## Ga-adatom-stabilized clean GaN(000-1)-(2×2) surface, neutral Sc atom on Ga's site, 1.05 nm² supercell
ωB97M-V//r2SCAN+rVV10 results
remark: r2SCAN+rVV10 missed its lab check
L6-to-adatom-site segregation energy, negative if favourable: -1.78 eV
6th-to-2nd-layer segregation energy, negative when segregation is favoured: -1.50 eV
energy of the atom in the fourth layer relative to the sixth layer: -0.06 eV

## clean Ge(111)-2×2 with adatoms, neutral S atom on Ge's site, 1.66 nm² cell
r2SCAN+rVV10 results
remark: this method missed its lab check; the dopant has lost some of that site's bonds
L6-to-adatom-site segregation energy, negative if favourable: -1.65 eV